DFT results

antipolar orthorhombic (Pbca) ZrO2 with Er on 6.25% of the cation sites and compensating vacancies on 1.56% of the O sites, clamped to the polar phase's (111) plane at 0% biaxial strain, in its own lowest orientation, one quasi-random Zr30Er2O63 cell by r2SCAN+rVV10 -> average effective coordination number of Er 6.4, mean bond length around Er 2.250 Å, average effective coordination number of Zr 6.7, mean bond length around Zr 2.148 Å, average effective coordination number of O 3.4, mean bond length around O 2.151 Å